DFT results

- anatase TiO2 with 2 B for Ti and 1 O vacancy in 8 formula units, lowest arrangement found, stress-free: r2SCAN+rVV10 (remark: this method missed its lab check; the rutile cell is probably only metastable; the anatase cell is probably only metastable; these methods wrongly put other TiO2 phases below rutile) energy relative to the rutile phase -48.3 meV per formula unit